First-principles data

Zr2TiSnS6Se2 (space group Cm) was studied in BEEF-vdW (remark: doubtful: the cell and its end members may not have kept one structure), where its E_mix (ref. ZrTiS3Se and ZrSnS3Se, both P3m1) equals 19.61 meV/atom.